WSSe (P-3m1), sheet, 1-layer by HSEsol (remark: doubtful) => valence band maximum below the vacuum level 6.26 eV
CuAu-ordered Ga2SbAs (P-4m2) by DFT-PBE (remark: doubtful: it includes the strain energy of another functional's geometry) => energy relative to the composition-weighted average of GaAs and GaSb in their F-43m forms 27.65 meV atom⁻¹
ZrHf2S3Se3 (P3m1) by PBE+D3(BJ) => bulk modulus B_0 38 GPa
Si2CGe (P-4m2), neutral C antisite on the Ge site, 32-atom supercell, referenced to the pure elements by revPBE+D3(BJ) (remark: doubtful: it includes the strain energy of another functional's geometry) => E_form -0.54 eV
ε-Ti2N (P42/mnm), (100) surface, 12.4 Å film by PET-MAD-S 1.6 (machine-learned potential) => surface energy γ 2.97 J/m2
AuIn2, (111) film, about 11 Å thick, with Si for the outermost In by DFT-r2SCAN => DOS near E_F (about ±0.2 eV) 0.294 states/eV per atom
Si5C3Ge2 (Cm), neutral vacant C site (site 3 of 3), periodic cell with 30 atoms by DFT-r2SCAN => average nearest-neighbor outward relaxation at the defect site -0.259 angstrom, maximum host-atom displacement 1.424 angstrom
In4Se3S (P3m1), neutral Se vacancy (site 2 of 3), 32-atom cell, from the pure elements by vdW-DF-cx (remark: doubtful: it includes the strain energy of another functional's geometry) => E_form 2.21 eV
Pt2Mo (Immm) by DFT-PBEsol => formation energy per atom -0.40 eV per atom
lonsdaleite (C) (P63/mmc), (10-11) surface, film thickness: 12.5 Å, termination: H by DFT-r2SCAN => valence band maximum below the vacuum level 3.08 eV
Al2GaAs3, (100) film, ~8 Å slab cut parallel to {110} of the cubic parent structure, with P occupying the outermost As sites by HSE06@PBE => valence band maximum below the vacuum level 5.83 eV
Ga3Sb2P(010) slab (Imm2), 6.2-Å-thick slab by DFT-PBE (remark: doubtful: it includes the strain energy of another functional's geometry) => surface energy γ 0.52 J/m2
Ni2CoSi6(110) slab (Immm), 9.3-Å-thick slab by DFT-PBEsol (remark: doubtful) => DOS near E_F (about ±0.2 eV) 0.174 states/eV per atom
TiO2(10-11) slab (P3221), 3.9-Å-thick slab by DFT-HSE06 => calculated band-gap energy 4.27 eV; vs measured: bulk TiO2 (phase not stated): band gap = 3.2 eV (pure)
ordered In0.5Ga0.5Se (R3m), neutral vacant Ga site, periodic cell with 28 atoms by r²SCAN+D3(BJ) => average nearest-neighbor outward relaxation at the defect site -0.538 angstrom, maximum host-atom displacement 1.192 angstrom
ordered In0.25Ga0.75P(11-20) slab (P3m1), 7.9-Å-thick slab by DFT-r2SCAN => EA 3.73 eV
orthorhombic GeS (Pnma), sheet, 1-layer by DFT (LDA) => electron effective mass m* 0.26 m₀
hexagonal La2O3(0001) slab, 6.0-Å-thick slab by DFT-PBE (remark: doubtful: it includes the strain energy of another functional's geometry) => surface energy γ 0.59 J/m2
Al2RhRu (P4/mmm) by DFT-PBE => cell volume per atom 13.5 A^3/atom
WSeTe (P-3m1), sheet, 2 ML by rSCAN => EA 3.33 eV
GaAl2PAs2 (P3m1), (11-20) surface, 4.0 Å film by DFT-r2SCAN => valence band maximum below the vacuum level 5.87 eV
Mn (Fm-3m) by DFT-PBE (remark: doubtful) => a-axis length 3.509 angstrom
NbTaPdS6, sheet by DFT-PBE => average nearest-neighbour interatomic distance 2.417 angstrom, out-of-plane distance between the outermost atoms 3.664 angstrom, a-axis length 3.283 angstrom, b 18.29 angstrom, average distance between Nb and its 7 nearest neighbours 2.516 angstrom, average distance between Ta and its 7 nearest neighbours 2.514 angstrom
beta-Ge3N4 (P63/m), (0001) surface, 7.7 Å film by DFT-PBEsol => EA 5.14 eV
PbAg2O2 (C2/c), Mg-for-Ag substitution (6-fold site), 12.5% Mg doping by DFT-PBE => a-axis length 8.816 angstrom, b 9.193 angstrom, lattice parameter c 6.247 angstrom, average nearest-neighbor distance at the 2-coordinate dopant site 1.925 angstrom, volumetric strain based on volume per atom -0.137 %
MoSeTe (P63mc) by DFT (LDA) => C13 15.10 GPa, C33 58.30 GPa, C44 24.57 GPa, Poisson's ratio (Voigt–Reuss–Hill average) 0.193
Al2PtIr (P4/mmm) by DFT-PBE => cell volume per atom 14.3 A^3/atom
ordered Si0.5Ge2.5N4 (Pm), neutral vacant Ge site (site 2 of 5), 28-atom supercell, referenced to the pure elements by DFT-r2SCAN (remark: doubtful: it includes the strain energy of another functional's geometry) => E_form 9.24 eV
Al12Mo (Im-3) by DFT-PBE => a-axis length 7.584 angstrom; vs measured: a = 7.573 Å (body-centred cubic)
Mo3TaS4Se4 (P3m1), neutral vacant Se site (site 2 of 4), periodic cell with 36 atoms by rev-vdW-DF2 => average nearest-neighbor outward relaxation at the defect site -0.011 angstrom, maximum host-atom displacement 0.048 angstrom
Al7Cu(010) slab (Cmmm), 11.5-Å-thick slab by EAM (force field) => surface energy γ 1.05 J/m2
β-RuP4(001) slab, 11.6-Å-thick slab by DFT-r2SCAN => valence band maximum below the vacuum level 5.13 eV